First-principles data

Cs4NbInP4 (P21212, orthorhombic) by r²SCAN => crystallographic density Dx 4.08 g/cm^3, decomposition energy (negative if stable) -4 meV per atom, energy of cohesion 3.17 eV atom⁻¹
Mg36Bi12N11 (P4/mmm, tetragonal) by r²SCAN => bulk modulus 75 GPa
CuCd2GaSe4 (I-42m, tetragonal) by r²SCAN => bulk modulus 59 GPa
NaSn2N2 (R-3m, rhombohedral) by r2SCAN+rVV10 (remark: with spin-orbit coupling) => decomposition energy (negative if stable) 51 meV per atom
AsTe2 (P21/c, monoclinic), temperature: 300 by r2SCAN+rVV10 => lattice contribution to the c-axis thermal conductivity at 300 K from Boltzmann transport theory at the r2SCAN level 0.77 W/(m·K)
Zn3GeP2Se2 (P-4m2) by r2SCAN+rVV10 => V/N 21.0 Å³ per atom
Ba6Gd2Te3O18 (Immm) by r²SCAN => bulk modulus 111 GPa
Li2Cu5Zn5 (P3m1, trigonal) by r2SCAN, from the optical spectrum => conduction-electron plasma energy 7.88 eV